| compound | space group | system | functional | remark | result |
|---|---|---|---|---|---|
| TlBiSSe | #123 | - | SevenNet-l3i5 (machine-learned potential) | without LO-TO splitting | highest-frequency Γ mode without LO–TO splitting 138 cm-1 |
| Ca2ScNbO6 | P4/mmm | - | DFT-PBEsol | doubtful | hole conductivity effective mass (directional harmonic mean) 0.712 mₑ |
| CuMnHf2F11 | C2/m | - | DFT-r2SCAN | - | net spin moment 0.33 μ_B/atom |
| Sc2Al3B3N8 | Pm | at 4 GPa | mBJ | - | calculated bandgap energy 3.09 eV |